With r²SCAN+rVV10, we obtain for AlCl₃ adsorbed on bare rutile-phase SnO₂(110) (coverage 0.78 per nm², intact) (remark: partly dissociated, with a bond stretched by over 18%) a min. d(Cl–Sn), adsorbate Cl to surface Sn of 2.47 angstrom, a min. d(Al–O), adsorbate Al to surface O of 1.90 angstrom and a maximum adsorption-induced Al–Cl bond length change of 0.399 angstrom.